Computed values

Cu4Zn2SiGeSe5S3 in P1 | AM05 (remark: doubtful: it includes the strain energy of another functional's geometry) | E_mix (ref. Cu4Zn2Si2Se5S3 and Cu4Zn2Ge2Se5S3, both P1): -0.741 meV atom⁻¹